a free-standing (101) film of 8 cation layers cut from polar orthorhombic (Pca21) ZrO2, polar axis c, with 1 HF taken up on each face per 37 Å² cell; LDA on r²SCAN+rVV10 geometries (remark: not checked against measurements); parent-crystal ΔE vs. bulk monoclinic (P21/c): 40.1 meV per cation